Calculated properties

compound  space group  method  average volume per atom [Å3/atom]
monoclinic Ni1 Pt1 Ta10  C2/m, #12  DFT-PBEsol  17